DFT results

SOGGA run on ordered Mg0.5Cd0.5Te (Amm2, no. 38), under uniaxial strain of +2% in the [010] direction finished: computed band gap Eg = 1.41 eV
r2SCAN run on Li2CuBiS4 (Pc) finished: mean distance d_avg of the 4 nearest atoms from the Bi site = 2.510 angstrom
OFR2 run on HfCuSi (P63/mmc) finished: V/N = 15.0 Å3/atom
PBEsol run on Co5Mn2Pt (P4mm, no. 99) finished: DOS within ~0.2 eV of EF = 1.121 states/eV per atom, spin polarisation in the vicinity of the Fermi level = -14.19 %, maximum atom-resolved spin moment = 3.150 μ_B
HSE06 run on GaGe2Ru8 (Immm, no. 71) finished: ΔHf = 0.04 eV/atom
LDA run on beta-oxygen (O), (0001)-plane biaxial strain: +1% finished: net spin moment = 1.00 μ_B/atom
r2SCAN run on hexagonal diplatinum silicide, shear strain of +3.38% between the [0001] and [1-100] directions finished: mean nearest-neighbour distance = 2.413 angstrom, minimum distance from Pt to its nearest neighbors = 2.366 angstrom, longest center-to-vertex distance in the Pt coordination polyhedron = 2.908 angstrom
HSE12 run on PdSi (palladium monosilicide) (Pm-3m, no. 221), 3 GPa (remark: doubtful: it includes the strain energy of another functional's geometry) finished: enthalpy difference with respect to the Pnma structure = 295.7 meV/atom
r2SCAN run on NiCu5 (Cmmm), at 10 GPa finished: DOS within ~0.2 eV of EF = 0.348 states/eV per atom
PET-OMAD-S (machine-learned potential) run on Al3In4P6Sb (R3m, no. 160) finished: lowest optical-branch frequency at the BZ center (negative for an imaginary mode) = 29.31 cm^-1
PBEsol run on Rb6H4ClF (C2/m) finished: V/N = 26.9 Å3/atom
r2SCAN run on TiO (titanium monoxide) (F-43m, no. 216) finished: net spin moment = 0.16 μ_B/atom
PBEsol run on KTaO3 (potassium tantalate) (Pm-3m, no. 221), (110)-plane biaxial strain: -2% (remark: doubtful) finished: harmonic mean of the directional hole effective masses = 1.446 m_e
HLE17 run on SnSi4C5 (P3m1) finished: computed band gap Eg = 1.36 eV
HISS run on Al4GdO12Y3 (Pm, no. 6) finished: conduction-band effective mass = 2.23 m_e
PBEsol run on Co2LuNi (P4/mmm, no. 123) finished: V/N = 13.2 Å3/atom
MACE-MPA-0 (machine-learned potential) run on Ba2O6RuSr (R-3, no. 148) finished: V/N = 16.1 Å3/atom
LDA run on Al2NiSc (Cmcm, no. 63) finished: V/N = 15.1 Å3/atom
r2SCAN run on AlMg3Pd4 (P4/mmm, no. 123), ordered P4/mmm structure with 33% unlike-atom pairs finished: mass density = 7.134 g/cm^3, mean nearest-neighbour distance = 2.669 angstrom
r2SCAN run on AuCrPt6 (P4/mmm, no. 123), ferromagnetic (100) planes stacked antiferromagnetically finished: net spin moment = 0.00 μ_B/atom
r2SCAN run on rock-salt SnTe (Fm-3m), -2.4% uniaxial strain along [001] finished: mass density = 6.463 g/cm^3, mean nearest-neighbour distance = 3.111 angstrom, minimum distance from Te to its nearest neighbors = 3.111 angstrom, longest center-to-vertex distance in the Te coordination polyhedron = 3.189 angstrom, mean lateral strain ε_lat = 0.044 % [measured: unstrained SnTe (cubic, Fm-3m): density = 6.407 g/cm³ (polycrystal, main phase of sintered pellet with SnO2 and Te, powder XRD Rietveld)]
HSE06 run on Ca8H8SeTe3 (C2/m, no. 12) finished: computed direct gap Eg,dir = 2.056 eV
PBEsol run on BaCuMg (P4/nmm, no. 129), (001)-plane biaxial strain: +2% finished: DOS within ~0.2 eV of EF = 0.803 states/eV per atom, mean in-plane normal stress in the tension-positive convention = 0.291 GPa
PBEsol run on GeNiPr (P63/mmc, no. 194) finished: V/N = 18.6 Å3/atom